Simulation summary

crystal & symmetry & method & average volume per atom [Å3/atom] \\
\hline
cubic Rb₂LiCoF₆ & Fm-3m & r2SCAN+U & 13.6 \\
monoclinic Al(N₃)Cl₂ & C2/m & r2SCAN+rVV10 & 17.4 \\